formula	space group	system	method	remark	result
Nb4InTe4Se4 (001)	F-43m, #216	film thickness 11.0 Å	r²SCAN	-	surface energy σ 0.2 J/m²
Na2CdSiSe4	I-42m, #121	-	LDA	doubtful: it includes the strain energy of another functional's geometry	ΔHf -0.7 eV/atom